Computed values

Compound, Case, Theory, Remark, "E_B(Ru 3d5/2) (E_F = 0, calibrated to one experimental line) [eV]", E_B(Ru 3d5/2) − E_B(substrate Ru 3d5/2) [eV]
uncovered (0001) face of ruthenium, "surface Ru atom (bonded to 9 Ru, and to Al of the adsorbate; level with the adsorbate-free surface's top heavy atom; one of 3 alike) beside the adsorbed product of the step AlMe2* → AlMe* + Me* (earlier: AlMe3 monomer dissociates at its bond to Me), at a coverage of 0.99/nm²", PBEsol ΔSCF on r²SCAN+rVV10 geometries, "its lab check passed, but had no case like this; one Me had left the Al atom beforehand, which the equation doesn't show; the product may have lower forms", 279.62, -0.37